Simulation summary

Within LDA, a (111) superlattice of rock-salt SrO and BaO (3 and 1 cation planes in turn, stress-free) (remark: not checked against measurements) is found to have a formation energy with respect to 0.75 rocksalt SrO + 0.25 rocksalt BaO of 31.1 meV per formula unit.